PSbSnSr₂ (P2₁/m) | OFR2 (remark: doubtful: it includes the strain energy of another functional's geometry) | enthalpy of formation -0.9 eV/atom
TaTe₈V₃ (P-6m2), Se substituting for Te (site 4 of 4), 1 in 24 | r²SCAN+D3(BJ) | mean density of states in a window of roughly ±0.4 eV centred on EF 0.427 states/eV per atom | spin polarisation in the vicinity of the Fermi level 33.82 % | net spin magnetisation per cell 11.62 μ_B | maximum site-projected spin moment 1.359 μ_B
Ag₂CuSn (P4/mmm), Mn substituting for Cu, 1 in 8 | PBEsol | energy of substitution 0.4 eV
BaCoCuF₆ (C2), (100) surface, 8.4 Å film | PBEsol | net magnetization 0.4 Bohr magnetons per atom
AgCa₂F₈La (I4/mmm) | AM05 | calculated maximum bandgap in the neighbourhood of the Fermi energy 3.529 eV | calculated gap between the highest occupied and lowest unoccupied levels 3.529 eV
MgPbSe₃Sn (P3m1), (11-20) surface, 10.3 Å film | mTASK | electron affinity (EA) 2.8 eV
AsF₂OSbSr₂Ti₂ (I4mm), (100) surface, 8.1 Å film | SevenNet-0 (machine-learned potential) | γ_surf 0.7 J/m^2
Al₄Ir₂LaPd (R-3m), (10-10) surface, 4.9 Å film | r²SCAN+SOC | calculated band-gap energy 0.0 eV